Simulation summary

K3N (P63/mcm), phosphorus substitutional on nitrogen, 1 in 6 by r2SCAN meta-GGA -> electronic DOS in a window of about ±0.4 eV centered on the Fermi energy 0.774 states/eV per atom
Hg5ZnS3Se3 (P3m1), iodine substitutional on selenium (site 1 of 3), 1 in 9 by r2SCAN+D3(BJ)+SOC (remark: doubtful: it includes the strain energy of another functional's geometry) -> substitution energy 0.17 eV